Simulation summary

non-crystalline HfO$_{2}$ with 6.7 surface OH groups per square nanometer, reaction SiMe3(NHSiMe3) → SiMe3* + NHSiMe3* (SiMe3(NHSiMe3) = hexamethyldisilazane), in-plane cell area 1.19 nm², pressure of the gas 10 Pa by transition-state theory on HSE06-D3(BJ)//r2SCAN+rVV10 (remark: r2SCAN+rVV10 missed its lab check on sticking probabilities; a product has no bond to the surface, and might desorb; one patch of a glass that a learned potential made; the product can fall back, so it assumes a further step that takes 1 s; with estimated vibrations) -> log10 of the net rate per site in s⁻¹ at 150 °C, ignoring competing reactions -4.3, log10 of the net rate per site in s⁻¹ at 250 °C, ignoring competing reactions -6.1, log10 of the net rate per site in s⁻¹ at 350 °C, ignoring competing reactions -7.8, log10 of the net rate per site in s⁻¹ at 450 °C, ignoring competing reactions -9.0
gas-phase dissociative electron attachment e⁻ + GaHEt → GaEt + H⁻ by PBE0-D3(BJ)//ωB97X-D3(BJ) (remark: not checked against measurements) -> thermochemical onset at 0 K 1.08 eV
sp²-bonded amorphous BN, reaction B-N + HF → B-F + H-N of one molecule with one B-N bond, at a typical 1.44 Å bond making B–N–B angles of 104° and 120°, target B bonded to 3 N, leaving N to 3 B by PBE0-D3(BJ) on r2SCAN+rVV10 geometries (remark: the glass is a bond-switching model; the molecule falls apart with no barrier) -> calculated zone-centre energy gap of the cell at the product geometry 4.50 eV
an isolated pair of neutral Kr and La atoms, lowest electronic state found, head-on collision, by centre-of-mass energy by scalar-relativistic MP2 (remark: not checked against measurements) -> turning-point distance for a collision energy of 1 eV 2.630 Å, turning-point distance for a collision energy of 10 eV 1.948 Å, turning-point distance for a collision energy of 30 eV 1.621 Å, turning-point distance for a collision energy of 100 eV 1.269 Å, turning-point distance for a collision energy of 300 eV 0.962 Å, turning-point distance for a collision energy of 1000 eV 0.697 Å
amorphous InGaZnO$_{4}$ with a low mass density of 5.24 g cm⁻³, Zn atom (bonded to 3 O; 3.71 Å from the defect) at an O vacancy (charge +2; the missing O was bonded to 1 In and 2 Ga; nearest metals Ga at 1.9 Å, Ga at 2.2 Å, In at 2.7 Å, Ga at 3.2 Å and Zn at 3.5 Å) by LAK on r2SCAN geometries (remark: such values missed their lab check; a learned potential made the glass) -> C_Q(⁶⁷Zn) 53.3 MHz
amorphous MoO3 with 4.1 OH per nm² (a model of molybdenum's native oxide), acetylacetone (enol) adsorbed, 1.46 nm² cell, gas at 10 Pa by transition-state theory on rev-vdW-DF2//r2SCAN+rVV10 (remark: not checked against measurements; a structure isn't fully relaxed; one patch of a glass that a learned potential made) -> log10(equilibrium coverage) of the molecularly adsorbed species at 250 °C, as a fraction of sites and with reactions neglected -7.1
wurtzite AlN with B on 16.7% of the cation sites, (0001) film at -1% biaxial strain, one quasi-random Al40B8N48 cell by DFT (LDA) (remark: the same calculation in r2SCAN+rVV10 missed its lab check; functionals disagree widely) -> thickness-mode electromechanical coupling coefficient kt² 3.4 %
otherwise H-terminated Ge(001)-2×1, band of the Ge-H stretch of GeH bonded to two Ge (one mode per cell) at the reacting site after the step GeH3* → GeH* + H2(g) (at the two atoms of one dimer (Ge-GeH3 and Ge-H)), computational cell 2.6 nm² in area by DFT-PBEsol (remark: the product may have lower forms) -> harmonic vibrational frequency 1712 cm-1
single F-for-O substitution in an amorphous oxide with cation composition In:Ga:Zn = 5:1:6, O site with Ga–O = 1.84 Å and In–O = 2.06, 2.16 Å before defect formation, E$_{F}$ = E$_{CBM}$, chemical potentials from ½F$_{2}$ and ½O$_{2}$ by HISS (remark: a learned potential made the glass; not checked against measurements; one site in one model; includes a lasting rearrangement of the glass) -> formation energy in charge state +1 -0.41 eV, formation energy in charge state -1 0.82 eV
clean C54 TiSi$_{2}$(001) surface, W atom (in F4W; bonded to 4 F, and to 2 Si of the surface) of reacted WF6 (split into F4W (on Si and Ti), F (on Si and Ti) and F (on Ti)), 0.64 nm⁻² coverage by PBEsol ΔSCF on r2SCAN+rVV10 geometries (remark: its lab check passed, but had no case like this; the thin slab distorts; the surface is metastable, as it has a lower form; its calibration, in a metal, may not carry over; other products may be lower; less sure for a transition metal in a compound) -> W 4f7/2 BE (vs. E$_{F}$, one-point calibration to experiment) 32.77 eV
gaseous SnHEt3⁻, doublet, anion of: triethylhydridotin by ωB97X-D3(BJ) (remark: the ion is at best metastable) -> ZPVE 5.372 eV
an isolated pair of neutral Zr and Xe atoms, lowest electronic state found, classical scattering by the repulsive part of the potential, by centre-of-mass energy by scalar-relativistic MP2 (remark: not checked against measurements) -> σ$_{m}$ at 100 eV 5.96 Å², σ$_{m}$ at 300 eV 3.64 Å², σ$_{m}$ at 1000 eV 1.93 Å², σ$_{m}$ at 3000 eV 1.03 Å²
cubic C [Fd$\bar{3}$m], Cl$_\text{C}$, charge -1, spin 1, about C2v symmetry, nucleus: C with 4 C at 1.53 to 1.55 Å, 2.33 Å from the atom with the most spin, mean of 4 alike by PBEsol on HSE06 geometries -> ¹³C Fermi contact term a 17.5 MHz, dipolar ¹³C hyperfine coupling constant T (A∥ = a$_{iso}$ + 2T) 1.29 MHz, spin-up minus spin-down electron count in the atom's Voronoi cell 0.028 electrons
the product complex of the gas-phase protolysis CoCp2 + HI → CoCpI + CpH, doublet by PBE0-D3(BJ)//ωB97X-D3(BJ) (remark: not checked against measurements) -> 298 K enthalpy referenced to the isolated reactants -52.1 kJ mol⁻¹
amorphous In-Zn oxide (In:Zn = 1:3), In atom (neighbours O at 2.14, 2.17, 2.17, 2.23, 2.30 and 2.35 Å; nearest metal Zn at 3.06 Å; 4.6 Å from the defect) at an O vacancy (charge +1; the missing O was bonded to 1 In and 3 Zn; nearest metals Zn at 1.9 Å, Zn at 1.9 Å, Zn at 2.5 Å, In at 2.6 Å and In at 3.3 Å) by LAK on r2SCAN geometries (remark: a learned potential made the glass; it may ionize in a larger cell; this form is never the stable one in HSE06) -> local s spin magnetization inside the PAW sphere 0.002 electrons, p-projected spin density integrated over the atomic PAW sphere 0.000 electrons, on-site d spin population (PAW sphere) 0.000 electrons
L12 Cu$_{3}$Pd by RPBE + Boltzmann transport (remark: the same calculation in r2SCAN missed its lab check) -> ρ$_{ph}$(295 K) 3.27 μΩ cm, ρ$_{ph}$(373 K) 4.12 μΩ cm, ρ$_{ph}$(673 K) 7.07 μΩ cm
alpha-quartz O$_{2}$Si, P$_\text{Si}$–N$_\text{O}$ center, charge -1, spin 1/2, about C1 symmetry, nucleus: P with 1 N at 1.56 Å and 3 O at 1.65 to 1.79 Å, part of the defect and with the most spin by DFT-HSE06 (remark: this charge is never the stable one) -> spin-up minus spin-down electron count in the atom's Voronoi cell 0.487 electrons, integrated s spin density inside the atomic PAW sphere 0.127 electrons, p-projected spin magnetization within the atom's PAW sphere 0.173 electrons, integrated d spin density inside the atomic PAW sphere 0.032 electrons
N_Se defect in freestanding single-layer 2H-WSe$_{2}$ at +4% biaxial strain by r2SCAN+rVV10 (remark: such values missed their lab check) -> transition level ε(+1/0) measured from the VBM -0.07 eV, transition level ε(+1/0) measured down from the CBM 1.18 eV, vacuum-referenced (+1/0) charge transition level -5.47 eV, transition level ε(0/−1) measured from the VBM 0.75 eV, transition level ε(0/−1) measured down from the CBM 0.37 eV, vacuum-referenced (0/-1) charge transition level -4.65 eV
fragmentation of surface-bound SiClN(C(CH$_{3}$)(NCH$_{3}$))(CH$_{3}$) into SiCl and N,N'-dimethylacetamidinate (Me-amd) adsorbates on δ-Ni$_{2}$Si(100) with nickel termination (lattice constants b < a < c), Me-amd: N,N'-dimethylacetamidinate by optB88-vdW//rev-vdW-DF2 (remark: the same calculation in rev-vdW-DF2 missed its lab check) -> forward activation barrier from the adsorbed reactant 0.59 eV
non-crystalline SiOCN with 11 atom % H (represented by Si$_{40}$O$_{40}$N$_{18}$C$_{10}$H$_{14}$), reaction Si-N + H2 → Si-H + H-N of one molecule with one Si-N bond, single representative site, bond length 1.77 Å, nearest neighbors 1 O, 2 N and 1 C for the attacked Si and 3 Si for the leaving N, Si–N–Si angles of 107° and 122° with the breaking bond by rev-vdW-DF2 on r2SCAN+rVV10 geometries (remark: the same calculation in r2SCAN+rVV10 missed its lab check on reaction energies; the glass is a bond-switching model; the attacked bond doesn't fully break) -> product-state energy with the free molecule plus empty glass as the zero of energy (negative = more stable) 1.43 eV
bare W(110) versus amorphous Si3N4 with 4.3 NH2 and 4.3 NH per nm², initial uptake of (tert-butylimido)tris(dimethylamido)tantalum with no inhibitor, precursor at 10 Pa by transition-state theory on rev-vdW-DF2//r2SCAN+rVV10 (no better than guessing on published processes) (remark: this method missed its lab check on sticking probabilities; first steps on ideal surfaces, not a film's selectivity; one patch of a glass that a learned potential made; the slab has a lower form; this approach missed its lab check on selectivity; uptake on W(110) may be too high) -> log10 of the uptake selectivity for W(110) over Si$_{3}$N$_{4}$ (ratio of rates) at 150 °C 3.4, log10 of the uptake selectivity for W(110) over Si$_{3}$N$_{4}$ (ratio of rates) at 250 °C 4.3, log10 of the uptake selectivity for W(110) over Si$_{3}$N$_{4}$ (ratio of rates) at 350 °C 4.9
gaseous BiF4, name: bismuth tetrafluoride by binary-encounter-Bethe (BEB) theory on Hartree-Fock orbitals with an ωB97M-V threshold (remark: not checked against measurements; its ionization threshold is unsure) -> total electron-impact ionization cross section at 12 eV 0.00660 Å², total electron-impact ionization cross section at 15 eV 0.0923 Å², total electron-impact ionization cross section at 20 eV 0.635 Å², total electron-impact ionization cross section at 30 eV 2.77 Å², total electron-impact ionization cross section at 50 eV 5.19 Å², total electron-impact ionization cross section at 70 eV 6.27 Å²
amorphous In-Ga-Zn-O (In:Ga:Zn = 1:3:2), O atom (bonded to 1 In, 1 Ga and 1 Zn; to 1 In, 1 Ga and 2 Zn without the defect; 1.61 Å from the defect) at interstitial H (charge +1; as a hydroxyl; nearest metals Zn at 2.2 Å, Zn at 2.4 Å, Ga at 2.4 Å, Zn at 2.5 Å and Zn at 2.5 Å) by HSE06 on r2SCAN geometries (remark: such values missed their lab check; a learned potential made the glass; the sign means little, as η is near 1) -> ¹⁷O quadrupolar coupling constant C_Q 4.14 MHz
polar-oriented GaN with SiO$_{2}$ overlayers, Ga atom (bonded to 3 N at 1.87 to 1.89 Å; 1.0 Å into the GaN from the interface at the Ga face (0001) of GaN) in a stack by r2SCAN ΔSCF on HSE06 geometries (remark: atoms' shifts narrowly missed their lab check; one small model of the interface) -> ΔBE(Ga 2p) vs. the GaN interior mean 0.84 eV
reaction dmbd* → CH3C(CH2)C(CH2)CH2* + H* on Ru(10-15), dmbd: 2,3-dimethylbutadiene by RPBE//rev-vdW-DF2 (remark: not checked against measurements) -> ΔE$_{r}$ (each adsorbed species calculated separately) 0.02 eV
AlN, P$_\text{Al}$, charge -3, spin 1/2, about C1 symmetry, nucleus: Al with 4 N at 1.85 to 1.90 Å, 4.67 Å from the atom with the most spin by PBEsol on HSE06 geometries (remark: this charge is never the stable one; the isotropic part lacks core polarization) -> ²⁷Al isotropic hyperfine coupling constant 13.1 MHz, axial hyperfine coupling constant b of ²⁷Al with A∥ = a + 2b 1.15 MHz
antipolar orthorhombic (Pbca) ZrO2 with Gd on 12.5% of the cation sites, Ti on 6.25% of the cation sites and compensating vacancies on 3.12% of the O sites, stress-free, one quasi-random Zr26Gd4Ti2O62 cell by r2SCAN+rVV10 -> average Bader charge per Gd atom 2.21 e, average Bader charge per Zr atom 2.68 e, average Bader charge per Ti atom 2.30 e, average Bader charge per O atom -1.34 e
amorphous In-Ga-Zn-O (In:Ga:Zn = 3:1:1), O atom (bonded to 3 In at 2.06 to 2.21 Å), pristine, quenched model 4 by LAK on r2SCAN geometries (remark: such values missed their lab check; a learned potential made the glass; the sign means little, as η is near 1) -> ¹⁷O quadrupolar coupling constant C_Q 3.50 MHz
cubic MgO [Fm$\bar{3}$m], decohesion between adjacent (311) planes, fracture surfaces ending in O and Mg layers respectively, originally 0.63 Å apart by r2SCAN+rVV10 on r2SCAN geometries (remark: not checked against measurements) -> σ$_{max}$ of the rigid traction–separation curve (estimated at the r²SCAN peak position) 43.2 GPa
gas-phase reaction NbH3Cp2 → NbH2(cyclo[CCHCHCHCH])Cp + H2 by CCSD(T)//PBE0-D3(BJ) (remark: not checked against measurements) -> heat of reaction, ΔH, at 298 K 246.7 kJ mol⁻¹
cubic W [Im$\bar{3}$m], Be$_\text{W}$ by DFT-r2SCAN -> relaxation volume in a 216-site supercell -4.8 Å^3, minimum interatomic distance between the defect atom and W 2.74 Å, Bader charge on the Be point-defect atom 1.04 e
bixbyite In2O3 [Ia-3], Ga on In's site next to interstitial O, charge 0, C1 symmetry, local vibrational mode: the only one, mainly a stretch of O-O by PBEsol at r2SCAN's lattice (remark: its lab check passed, but had no case like this) -> harmonic frequency 906 cm-1